Calculated properties

At the transition-state theory on r²SCAN+rVV10 level, the reaction SiH2Cl2(g) → SiHCl2* + H* (dissociative adsorption) at the two atoms of one dimer (bare Si and bare Si) on otherwise Cl-covered Si(001)-2×1 (2.36 nm² cell) (remark: this method missed its lab check on barriers) shows a log10 of the reaction rate per free site in s⁻¹ from the gas at 1 Torr and 400 °C of 2.8, a log10 of the reaction rate per free site in s⁻¹ from the gas at 1 Torr and 600 °C of 2.5, a log10 of the reaction rate per free site in s⁻¹ from the gas at 1 Torr and 800 °C of 2.3, a log10 of the reaction rate per free site in s⁻¹ from the gas at 1 Torr and 1000 °C of 2.2, a log10[k(400 °C)/s⁻¹], starting from the adsorbed state of 9.9 and a log10[k(600 °C)/s⁻¹], starting from the adsorbed state of 10.4.